First-principles data

According to PW6B95-D3(BJ)//ωB97X-D3(BJ), the product-side complex on the gas-phase ligand-exchange pathway from SiHCl3 + Al(CH3)3 to SiHCl2CH3 + Al(CH3)2Cl (in the singlet electronic state) (remark: not checked against measurements) has a ΔH(298 K) relative to separated reactants of -131.8 kJ mol⁻¹.
At the r2SCAN on r2SCAN+rVV10 geometries level, a surface Al atom (bonded to 4 O, and to Cl of the adsorbate; 1.5 Å below the adsorbate-free surface's top heavy atom) beside reacted HCl (split into Cl (on Al) and H (on O)) on amorphous Al2O3 with 7.2 OH groups/nm² (adsorbed at a surface density of 0.90 × 10¹⁴ per cm²) (remark: one small patch, and a learned potential made the glass; the surface is metastable, as it has a lower form; other products may be lower) shows an initial-state Bader charge of Al (no core hole) of 2.48 e and a Bader charge on Al in the core-hole state, including the charge of the hole of 2.86 e.
According to r2SCAN-D4/SMD//B3LYP-D4, acid hydrolysis of the Si–N bond in the SiCN cluster model Si(NH2)3-NHSi(CH3)3 by aqueous H3O⁺ (microsolvated by 3 extra waters, 1 mol/L etchant, associative route) (remark: this method missed its lab check) has a G(INT3, adduct) − G(separated reactants) at 25 °C of -89.8 kJ mol⁻¹, a Gibbs free energy of the fourth intermediate (adduct) relative to the separated reactants at 25 °C of -47.2 kJ mol⁻¹, a G(TS5) − G(separated reactants) for H transfer at 25 °C of -43.6 kJ mol⁻¹, a ΔG of the fifth intermediate (adduct) vs. separated reactants at 25 °C of -67.2 kJ mol⁻¹ and a Gibbs energy ΔG of the post-reactive complex relative to the reactants at infinite separation (25 °C) of -127.6 kJ mol⁻¹.
According to RPBE, nitrogen interstitial migration in Ni (nickel) in Fm-3m, No. 225 (path: the lowest for long-range travel) (remark: this method missed its lab check) has a lowest principal value of the elastic dipole difference, saddle point minus orientation-averaged ground state (positive = expansive) of -5.0 eV, a second-largest eigenvalue of the migration dipole tensor P_sad − ⟨Pgs⟩, ground state averaged over its orientations, positive sign for dilation of 6.1 eV and a largest eigenvalue of ΔPij = Pij(saddle) − ⟨Pij(ground state)⟩ averaged over orientations (positive for lattice expansion) of 6.1 eV.
At the r2SCAN+rVV10 level, the reaction H* + H* → H2(g) (recombinative desorption) at neighbouring atoms of two dimers in one row (Si-H and Si-H) on otherwise clean Si0.75Ge0.25(001)-(2×1) strained to the Si lattice constant (−1.0%) (2.36 nm² supercell) (remark: one random arrangement of the alloy) shows a d(H–H) at the TS (bond formed) of 0.89 Å, a transition-state interatomic distance of the Si–H bond broken in the reaction, smaller of two values of 1.92 Å, a transition-state interatomic distance of the Si–H bond broken in the reaction, larger of two values of 2.02 Å and a lower limit of the transition-state imaginary frequency of 300 cm⁻¹.
At the r2SCAN+rVV10 level, hexamethyldisilazane adsorbed on amorphous SiO2 with 4.1 OH/nm² (surface cell area 1.45 nm²) (remark: one patch of a glass that a learned potential made; the reference surface relaxed to a lower form; the slab has a lower form) shows a μ_cell(after adsorption) − μ_cell(before adsorption), positive for the positive end outward of 0.18 e Å, a zero-point energy correction to the adsorption energy of 0.04 eV and a harmonic-limit adsorption entropy at 250 °C, 1 bar of -207 J/(mol K).
According to CCSD(T)//ωB97X-D3(BJ), the gas-phase DEA reaction SiF(OH)3 + e⁻ → Si(OH)3 + F⁻ (remark: not checked against measurements) has a thermochemical threshold at 0 K of 3.76 eV.
According to r2SCAN with a full core hole, an O atom (of a hydroxyl; neighbours In at 2.21 Å (which has 6 O), In at 2.21 Å (5 O), In at 2.21 Å (6 O); H at 0.999 Å; 1.0 Å from the defect) at interstitial H (charge +1; as a hydroxyl; nearest metals Ga at 2.4 Å, In at 2.6 Å, In at 2.6 Å, Zn at 2.7 Å and In at 2.8 Å) in amorphous In-Ga-Zn-O (In:Ga:Zn = 3:1:2) (remark: such values missed their lab check; a learned potential made the glass) has an O K-edge absorption onset shift relative to the same atom without the defect of 2.16 eV and an O K-edge XAS spectral centroid relative to that of the same atom in the absence of the defect of 1.17 eV.
At the ωB97M-V//ωB97X-D3(BJ) level, the loss of CF3 from SiH(CF3) to give SiH in the gas phase (remark: not checked against measurements) shows a bond dissociation energy at 0 K of 3.14 eV.
At the r2SCAN+rVV10 level, 4-atom cobalt cluster on the (111) surface of aluminum (energetically best mounded or standing shape) shows a smallest Co-Co separation within the cluster of 2.29 Å, a distance to the nearest surface Al atom of 2.33 Å, a net Hirshfeld spin moment of the cluster of 6.5 μ_B and an adhesion energy of the cluster to the support, without cluster relaxation energy (positive = attractive) of 7.46 eV.
According to r2SCAN with HSE06 band edges, a silicon dopant on an oxygen site (Si_O) in HfZrO4 (HZO) in P-1, No. 2 (ordered alloy, Wyckoff position 2i with 1 Hf, 2 Zr and 1 O neighbors at an average distance of 2.20 Å) has a ZPL (h⁺ capture at q = 0) of 4.12 eV, a Franck–Condon shift for hole capture at charge 0 of 0.93 eV, a mean phonon energy of the q → q + 1 hole-capture transition with q = 0 of 57 meV, a lower bound on the Huang–Rhys factor S for hole capture in charge state 0 of 16.3, a classical activation barrier to radiationless hole capture at a centre of charge 0 of 2.74 eV and a FWHM at 300 K of the luminescence from hole capture by a centre of charge 0 of 0.61 eV.
According to DFT-r2SCAN, a boron dopant on an oxygen site (B_O) in hexagonal lanthanum oxide (at the 1a Wyckoff position with 6 La + 6 O neighbours, average distance 2.94 Å) has a shortest B–La bond length, q = -3 of 2.70 Å and a magnitude of the B displacement from its lattice site for defect charge -3 of 0.00 Å.
According to B3LYP-D4/C-PCM with no outer waters, C2H3O2S⁻ in aqueous solution (singlet, protonated at thiol S; ligand, in any protonation state: thioglycolate) has a largest harmonic wavenumber of 3130 cm⁻¹.
According to RPBE//rev-vdW-DF2, the reaction chd* → cyclo[CH2CHCHCHCHCH]* + H* on Ru(0001) precovered with 1.9 (EtCp) per nm² (1.59 nm² cell, chd: 1,3-cyclohexadiene) (remark: any barrier to entering the layer is left out) has an apparent activation energy relative to the gas-phase reactant of 0.43 eV.
At the scalar-relativistic PBE0 level, an isolated Ti⁰–Cd⁰ atom pair (state: lowest found, energy reference: free atoms) (remark: not checked against measurements) shows a pair potential V(r) at r = 2.2 Å of 1.124 eV, a pair potential V(r) at r = 2.4 Å of 0.254 eV and a pair potential V(r) at r = 2.6 Å of -0.133 eV.
According to scalar-relativistic r2SCAN, an isolated B⁰–Sn⁰ atom pair (lowest state identified, negative values mean the tin end is negative) has a dipole moment at R = 0.9 Å of 0.44 D, a dipole moment at R = 1 Å of 0.80 D, a dipole moment at R = 1.1 Å of 1.01 D, a dipole moment at R = 1.2 Å of 1.06 D, a dipole moment at R = 1.3 Å of 1.03 D and a dipole moment at R = 1.4 Å of 0.98 D.
According to optB88-vdW on rev-vdW-DF2 geometries, an ordered monolayer of the thiol C18H38S (R-SH → RS* + ½ H2, R = octadecyl) on clean Cu(111) single-crystal surface (surface density 4.55 molecules per nm², 1 in each cell) (remark: this kind of calculation missed its lab check; without the metal adatoms that real thiolates bind; such changes were mostly too negative; noisy by about 0.05 eV) has a work function difference (coated minus uncoated) of -1.02 eV.
At the LAK + Landauer transport level, the bcc Mo Σ9 (114)[1-10] symmetrical tilt grain boundary containing B (interstitial solute, areal density 4.75 nm⁻²) (remark: the same calculation in r2SCAN missed its lab check on pure metals' clean boundaries) shows an impurity-induced excess boundary resistance (resistance × area) of 0.179 fΩ m², a Sharvin-corrected specific resistance of 1.14 fΩ m², a mean electron reflection probability of 57.4 % and a ballistic Landauer conductance per unit area of 0.5052 ×10¹⁵ S/m².
At the HSE06-D3(BJ)//r2SCAN+rVV10 level, the reaction Ge (adatom) + Si (top layer) → Ge (top layer) + Si (adatom) (incorporation of an adatom) on biaxially strained (−3.0%) clean Si(001)-(2×1) (2.22 nm² supercell) (remark: not checked against measurements) shows an incorporation energy, with negative values meaning that incorporation is favored of 0.07 eV.
At the rev-vdW-DF2 level, Ni(cyclo[CCHCHCHCH]) adsorbed on Si-terminated NiSi2(111) (remark: some starts fell apart, so it may be short-lived) shows a net charge of the adsorbed species by Bader analysis of -0.76 e, a ΔWF on adsorption, 1.15 nm² per adsorbate of -0.45 eV and a largest harmonic frequency of the adsorbed species of 3151 cm⁻¹.
According to ωB97X-D3(BJ), gaseous SnH2⁻ (doublet, anion of: tin dihydride) has a zero-point energy correction of 0.245 eV.
According to scalar-relativistic CCSD(T), an isolated Br⁰–I⁰ atom pair (lowest-energy electronic solution found, classical scattering integral over the repulsive part of the pair potential, energy as ECM) (remark: not checked against measurements) has an elastic momentum-transfer cross section Qm at 100 eV of 5.35 Å² and an elastic momentum-transfer cross section Qm at 300 eV of 3.31 Å².
At the DFT-r2SCAN level, the 11 non-hydroxyl O atoms (those within 4 Å of the defect) at interstitial H (charge +1; as a hydroxyl; nearest metals Ga at 2.4 Å, Zn at 2.4 Å, Ga at 2.6 Å, In at 2.9 Å and Ga at 3.1 Å) in amorphous In-Ga-Zn-O (In:Ga:Zn = 1:3:6) (remark: not checked against measurements; a learned potential made the glass; without the cell's charged background, about 0.2 eV higher per unit of positive charge) shows a mean O 1s binding energy shift in the initial-state approximation, relative to the same atoms without the defect of 0.14 eV.
According to PBEsol on HSE06 geometries, an aluminum dopant on a titanium site (Al_Ti) in rutile titanium dioxide in P4_2/mnm, No. 136 (charge +1, spin 1, about Cs symmetry, nucleus: O with 3 Ti at 1.92 to 2.04 Å, 2.75 Å from the atom with the most spin, mean of 2 alike) has an isotropic ¹⁷O hyperfine constant A_iso of -4.19 MHz, an axial component of the ¹⁷O hyperfine tensor, (A∥ − A_iso)/2 of 2.99 MHz, an e²qQ/h for ¹⁷O of -1.30 MHz and a N↑ − N↓ in the atom's Voronoi cell of 0.071 electrons.